| compound | system | method | remark | one third of the trace of the 1H hyperfine tensor A, atom with the most spin, charge state 0 [MHz] |
|---|---|---|---|---|
| H_i point defect near the interface of a-HfO2 on a-Al2O3 | depth of 1.1 Å in amorphous Al2O3 from interface 1, 1 O neighbor(s) in charge state +1, 1 Al and 1 Hf neighbor(s) in charge state -1 | HSE06 | one site in one model; this method missed its lab check | 1338.4 |